First-principles data

Q: What does transition-state theory on rev-vdW-DF2//r2SCAN+rVV10 give for the reaction [C5HF6O2]* + RuO4 → [C5HF6O2]O2RuO2* at a full inhibitor layer of hexafluoroacetylacetone (enol) (bound by Hhfac → C5HO2F6* + ½ H2; 2.5 per nm²) on clean (0001) facet of Ru (1.57 nm² supercell, gas pressure 10 Pa) (remark: not checked against measurements; the product can fall back, so it assumes a further step that takes 1 s; with estimated vibrations)?
A: The log10 of the net rate per site in s⁻¹ at 150 °C, ignoring competing reactions is -12.4, the log10 of the net rate per site in s⁻¹ at 250 °C, ignoring competing reactions is -12.6 and the log10 of the net rate per site in s⁻¹ at 350 °C, ignoring competing reactions is -12.7.

Task: estimate the transition-state theory on HSE06-D3(BJ)//r2SCAN+rVV10 result for the reaction NH2* + APTES → C9H22NO3Si* + NH3 (APTES = (3-aminopropyl)triethoxysilane) on non-crystalline Si$_3$N$_4$ with 4.3 surface NH$_2$ and 4.3 surface NH per square nanometer (1.16 nm² supercell, gas pressure 10 Pa) (remark: r2SCAN+rVV10 missed its lab check on sticking probabilities; crowded by its periodic images; its edge-sharing tetrahedra may be unusually reactive; one patch of a glass that a learned potential made; the slab has a lower form; with estimated vibrations).
Answer: log10 of the net rate per site in s⁻¹ at 150 °C, ignoring competing reactions -6.0, log10 of the net rate per site in s⁻¹ at 250 °C, ignoring competing reactions -5.3, log10 of the net rate per site in s⁻¹ at 350 °C, ignoring competing reactions -4.9 and log10 of the net rate per site in s⁻¹ at 450 °C, ignoring competing reactions -4.6

Task: estimate the transition-state theory on r2SCAN+rVV10 result for the reaction O-H* + Hf(MeCp)2Me2 → O-Hf(MeCp)Me2* + MeCpH (Hf(MeCp)2Me2 = dimethylbis(methylcyclopentadienyl)hafnium) at a full inhibitor layer of butanethiol (bound by BuSH + OH* → C4H9S* + H2O; 3.3 per nm²) on amorphous HfO$_2$ surface with an OH density of 6.7 nm⁻² (1.19 nm² supercell, gas pressure 10 Pa) (remark: not checked against measurements; a higher saddle may lie on the way; a surface atom is drawn up, over an unknown barrier; an unconfirmed saddle; one patch of a glass that a learned potential made; the separated products may be too high; with estimated vibrations).
Answer: log10 of the net rate per site in s⁻¹ at 150 °C, ignoring competing reactions -29.6, log10 of the net rate per site in s⁻¹ at 250 °C, ignoring competing reactions -24.4 and log10 of the net rate per site in s⁻¹ at 350 °C, ignoring competing reactions -20.9

Q: What does transition-state theory on optB88-vdW//r2SCAN+rVV10 give for the reaction O-[C2H6ClSi]* + MoO2Cl2 → O-MoOCl2(O[C2H6ClSi])* at a full inhibitor layer of dichlorodimethylsilane (bound by SiMe2Cl2 + H* → SiC2H6Cl* + HCl; 3.6 per nm²), less one molecule per cell, on amorphous Al$_2$O$_3$ surface with an OH density of 7.2 nm⁻² (1.11 nm² supercell, gas pressure 10 Pa) (remark: not checked against measurements; one patch of a glass that a learned potential made; the product can fall back, so it assumes a further step that takes 1 s; the slab has a lower form; with estimated vibrations)?
A: The log10 of the net rate per site in s⁻¹ at 250 °C, ignoring competing reactions is -3.8, the log10 of the net rate per site in s⁻¹ at 400 °C, ignoring competing reactions is -6.0 and the log10 of the net rate per site in s⁻¹ at 550 °C, ignoring competing reactions is -7.5.

Task: estimate the transition-state theory on optB88-vdW//r2SCAN+rVV10 result for the reaction Ru(PhEt)(Et-chd) → C16H21Ru* + H* (by C-H scission; Ru(PhEt)(Et-chd) = (1-ethyl-1,4-cyclohexadiene)(ethylbenzene)ruthenium) on clean (110) facet of W (1.13 nm² supercell, gas pressure 10 Pa) (remark: r2SCAN+rVV10 missed its lab check on sticking probabilities; crowded by its periodic images; the adsorbed molecule has a nearly broken bond).
Answer: log10 of the net rate per site in s⁻¹ at 150 °C, ignoring competing reactions 4.2, log10 of the net rate per site in s⁻¹ at 250 °C, ignoring competing reactions 4.1, log10 of the net rate per site in s⁻¹ at 350 °C, ignoring competing reactions 4.1 and log10 of the net rate per site in s⁻¹ at 450 °C, ignoring competing reactions 4.0

Q: What does transition-state theory on optB88-vdW//r2SCAN+rVV10 give for the reaction Ru(acac)2(CO)2 → Ru(acac)2(CO)* + CO (Ru(acac)2(CO)2 = bis(acetylacetonato)dicarbonylruthenium) at a full inhibitor layer of bis(dimethylamino)dimethylsilane (bound by SiMe2(NMe2)2 + H* → SiC4H12N* + C2H7N; 2.1 per nm²) on amorphous SiO$_2$ surface with an OH density of 4.1 nm⁻² (1.45 nm² supercell, gas pressure 10 Pa) (remark: not checked against measurements; one patch of a glass that a learned potential made; the slab has a lower form; with estimated vibrations)?
A: The log10 of the net rate per site in s⁻¹ at 150 °C, ignoring competing reactions is -18.9, the log10 of the net rate per site in s⁻¹ at 250 °C, ignoring competing reactions is -16.0 and the log10 of the net rate per site in s⁻¹ at 350 °C, ignoring competing reactions is -14.1.

Q: What does transition-state theory on HSE06-D3(BJ)//r2SCAN+rVV10 give for the reaction Ru(tmm)(CO)3 → Ru(tmm)(CO)2* + CO (Ru(tmm)(CO)3 = tricarbonyl(trimethylenemethane)ruthenium) at a full inhibitor layer of aniline (bound by aniline + OH* → C6H6N* + H2O; 2.3 per nm²) on monoclinic ZrO$_2$(-111), hydroxylated (4.5 bridging OH per nm²) (1.33 nm² supercell, gas pressure 10 Pa) (remark: not checked against measurements; other bonds change too; with estimated vibrations)?
A: The log10 of the net rate per site in s⁻¹ at 150 °C, ignoring competing reactions is -17.0, the log10 of the net rate per site in s⁻¹ at 250 °C, ignoring competing reactions is -13.9 and the log10 of the net rate per site in s⁻¹ at 350 °C, ignoring competing reactions is -11.8.

Q: What does transition-state theory on ωB97M-V//r2SCAN+rVV10 give for the reaction SiMe2(NMe2)2 → SiC6H18N2(H)* (in which the surface's O-H bond parts, with what it took from the surface in brackets; SiMe2(NMe2)2 = bis(dimethylamino)dimethylsilane) on amorphous Ta$_2$O$_5$ surface with an OH density of 4.7 nm⁻² (1.27 nm² supercell, gas pressure 10 Pa) (remark: r2SCAN+rVV10 missed its lab check on sticking probabilities; no saddle was found; one patch of a glass that a learned potential made; the product can fall back, so it assumes a further step that takes 1 s; the slab has a lower form)?
A: The log10 of the net rate per site in s⁻¹ at 150 °C, ignoring competing reactions is 2.9, the log10 of the net rate per site in s⁻¹ at 250 °C, ignoring competing reactions is -0.5, the log10 of the net rate per site in s⁻¹ at 350 °C, ignoring competing reactions is -2.8 and the log10 of the net rate per site in s⁻¹ at 450 °C, ignoring competing reactions is -4.4.

Q: What does transition-state theory on rev-vdW-DF2//r2SCAN+rVV10 give for the reaction CoCp2 → Co(C5H5)* + C5H5* (CoCp2 = bis(cyclopentadienyl)cobalt) at a full inhibitor layer of butanethiol (bound by BuSH → C4H9S* + ½ H2; 6.1 per nm²) on clean (111) facet of Cu (1.48 nm² supercell, gas pressure 10 Pa) (remark: not checked against measurements; a surface atom is drawn up, over an unknown barrier; from a constrained structure, not a true saddle; the final products' energy is unknown; with estimated vibrations)?
A: The log10 of the net rate per site in s⁻¹ at 150 °C, ignoring competing reactions is -35.3, the log10 of the net rate per site in s⁻¹ at 250 °C, ignoring competing reactions is -28.6 and the log10 of the net rate per site in s⁻¹ at 350 °C, ignoring competing reactions is -23.9.

Task: estimate the transition-state theory on rev-vdW-DF2//r2SCAN+rVV10 result for the reaction [C5H7O2]* + Mo(C6H6)2 → [C5H7O2]Mo(C6H6)* + C6H6 at a full inhibitor layer of acetylacetone (enol) (bound by Hacac → C5H7O2* + ½ H2; 3.3 per nm²), less one molecule per cell, on clean (110) facet of Mo (1.54 nm² supercell, gas pressure 10 Pa) (remark: not checked against measurements; a structure isn't fully relaxed; from a constrained structure, not a true saddle; other bonds change too; the constraint may raise the top; with estimated vibrations).
Answer: log10 of the net rate per site in s⁻¹ at 150 °C, ignoring competing reactions -22.6, log10 of the net rate per site in s⁻¹ at 250 °C, ignoring competing reactions -18.5 and log10 of the net rate per site in s⁻¹ at 350 °C, ignoring competing reactions -15.6

Q: What does transition-state theory on optB88-vdW//r2SCAN+rVV10 give for the reaction O-H* + MoCl5 → O-MoCl4* + HCl at a full inhibitor layer of aniline (bound by aniline + OH* → C6H6N* + H2O; 2.7 per nm²) on amorphous TiO$_2$ surface with an OH density of 4.1 nm⁻² (1.46 nm² supercell, gas pressure 10 Pa) (remark: not checked against measurements; from a constrained structure, not a true saddle; its electronic state is in doubt; one patch of a glass that a learned potential made; the products lie above the transition state; with estimated vibrations)?
A: The log10 of the net rate per site in s⁻¹ at 250 °C, ignoring competing reactions is 2.6, the log10 of the net rate per site in s⁻¹ at 400 °C, ignoring competing reactions is 1.8 and the log10 of the net rate per site in s⁻¹ at 550 °C, ignoring competing reactions is 1.2.

Task: estimate the transition-state theory on optB88-vdW//r2SCAN+rVV10 result for the reaction PH2(tBu) → PH(tBu)* + H* (opening one of the surface's Si-Si bonds; PH2(tBu) = (tert-butyl)phosphine) on Cl-terminated Si(100)-(2×1), one Cl per surface dimer atom (1.18 nm² supercell, gas pressure 10 Pa) (remark: r2SCAN+rVV10 missed its lab check on sticking probabilities; the product can fall back, so it assumes a further step that takes 1 s; with estimated vibrations).
Answer: log10 of the net rate per site in s⁻¹ at 150 °C, ignoring competing reactions -18.2, log10 of the net rate per site in s⁻¹ at 250 °C, ignoring competing reactions -17.5, log10 of the net rate per site in s⁻¹ at 350 °C, ignoring competing reactions -17.0 and log10 of the net rate per site in s⁻¹ at 450 °C, ignoring competing reactions -16.6